Calculated properties

According to binary-encounter-Bethe (BEB) theory on Hartree-Fock orbitals with an ωB97M-V threshold, gaseous Zr(OH) (name: hydroxozirconium) (remark: not checked against measurements; Hartree-Fock's electronic state may differ from DFT's) has a σ_max (total electron-impact ionization) of 7.91 Å² and an electron kinetic energy at the ionisation cross-section peak (E_peak) of 54 eV.
According to binary-encounter-Bethe (BEB) theory on Hartree-Fock orbitals with an ωB97M-V threshold, gaseous TiCpBr2 (name: dibromo(cyclopentadienyl)titanium) (remark: not checked against measurements; Hartree-Fock's electronic state may differ from DFT's) has a σ_max (total electron-impact ionization) of 21.5 Å² and an electron kinetic energy at the ionisation cross-section peak (E_peak) of 68 eV.
According to binary-encounter-Bethe (BEB) theory on Hartree-Fock orbitals with an ωB97M-V threshold, gaseous ZnMeEt (name: ethyl(methyl)zinc) (remark: not checked against measurements) has a σ_max (total electron-impact ionization) of 11.7 Å² and an electron kinetic energy at the ionisation cross-section peak (E_peak) of 76 eV.
According to binary-encounter-Bethe (BEB) theory on Hartree-Fock orbitals with an ωB97M-V threshold, gaseous GaBr3(OMe2) (name: tribromo(dimethyl ether)gallium) (remark: not checked against measurements) has a σ_max (total electron-impact ionization) of 20.8 Å² and an electron kinetic energy at the ionisation cross-section peak (E_peak) of 70 eV.
At the binary-encounter-Bethe (BEB) theory on Hartree-Fock orbitals with an ωB97M-V threshold level, gaseous Al(NH2) (name: amidoaluminium) (remark: not checked against measurements) shows a σ_max (total electron-impact ionization) of 6.27 Å² and an electron kinetic energy at the ionisation cross-section peak (E_peak) of 57 eV.
At the binary-encounter-Bethe (BEB) theory on Hartree-Fock orbitals with an ωB97M-V threshold level, gaseous GaF3(thf) (name: trifluoro(tetrahydrofuran)gallium) (remark: not checked against measurements) shows a σ_max (total electron-impact ionization) of 15.2 Å² and an electron kinetic energy at the ionisation cross-section peak (E_peak) of 100 eV.
At the binary-encounter-Bethe (BEB) theory on Hartree-Fock orbitals with an ωB97M-V threshold level, gaseous NbF2Cl3 (name: trichlorodifluoroniobium) (remark: not checked against measurements; Hartree-Fock's electronic state may differ from DFT's) shows a σ_max (total electron-impact ionization) of 13.3 Å² and an electron kinetic energy at the ionisation cross-section peak (E_peak) of 86 eV.
According to binary-encounter-Bethe (BEB) theory on Hartree-Fock orbitals with an ωB97M-V threshold, gaseous Zr(tBu)Cl3 (name: (tert-butyl)trichlorozirconium) (remark: not checked against measurements; Hartree-Fock's electronic state may differ from DFT's) has a σ_max (total electron-impact ionization) of 23.0 Å² and an electron kinetic energy at the ionisation cross-section peak (E_peak) of 74 eV.
According to binary-encounter-Bethe (BEB) theory on Hartree-Fock orbitals with an ωB97M-V threshold, gaseous C(OH) (name: hydroxocarbon) (remark: not checked against measurements) has a σ_max (total electron-impact ionization) of 3.61 Å² and an electron kinetic energy at the ionisation cross-section peak (E_peak) of 86 eV.
At the binary-encounter-Bethe (BEB) theory on Hartree-Fock orbitals with an ωB97M-V threshold level, gaseous Ru(N2) (name: (dinitrogen)ruthenium) (remark: not checked against measurements; Hartree-Fock's electronic state may differ from DFT's) shows a σ_max (total electron-impact ionization) of 10.3 Å² and an electron kinetic energy at the ionisation cross-section peak (E_peak) of 74 eV.
At the binary-encounter-Bethe (BEB) theory on Hartree-Fock orbitals with an ωB97M-V threshold level, gaseous SiHMeCl2 (name: dichloro(methyl)silane) (remark: not checked against measurements) shows a σ_max (total electron-impact ionization) of 12.0 Å² and an electron kinetic energy at the ionisation cross-section peak (E_peak) of 70 eV.
At the binary-encounter-Bethe (BEB) theory on Hartree-Fock orbitals with an ωB97M-V threshold level, gaseous SiCl3Br (name: bromotrichlorosilane) (remark: not checked against measurements) shows a σ_max (total electron-impact ionization) of 15.0 Å² and an electron kinetic energy at the ionisation cross-section peak (E_peak) of 70 eV.
According to binary-encounter-Bethe (BEB) theory on Hartree-Fock orbitals with an ωB97M-V threshold, gaseous CuCl(py) (name: chloro(pyridine)copper) (remark: not checked against measurements; its ionization threshold is unsure; Hartree-Fock's electronic state may differ from DFT's) has a σ_max (total electron-impact ionization) of 17.5 Å² and an electron kinetic energy at the ionisation cross-section peak (E_peak) of 84 eV.
According to binary-encounter-Bethe (BEB) theory on Hartree-Fock orbitals with an ωB97M-V threshold, gaseous ZrPhCl3 (name: trichloro(phenyl)zirconium) (remark: not checked against measurements; Hartree-Fock's electronic state may differ from DFT's) has a σ_max (total electron-impact ionization) of 24.6 Å² and an electron kinetic energy at the ionisation cross-section peak (E_peak) of 74 eV.
According to binary-encounter-Bethe (BEB) theory on Hartree-Fock orbitals with an ωB97M-V threshold, gaseous IrF2(OH) (name: difluoro(hydroxo)iridium) (remark: not checked against measurements; Hartree-Fock's electronic state may differ from DFT's) has a σ_max (total electron-impact ionization) of 8.12 Å² and an electron kinetic energy at the ionisation cross-section peak (E_peak) of 104 eV.
According to binary-encounter-Bethe (BEB) theory on Hartree-Fock orbitals with an ωB97M-V threshold, gaseous CuEt (name: ethylcopper) (remark: not checked against measurements; Hartree-Fock's electronic state may differ from DFT's) has a σ_max (total electron-impact ionization) of 8.73 Å² and an electron kinetic energy at the ionisation cross-section peak (E_peak) of 89 eV.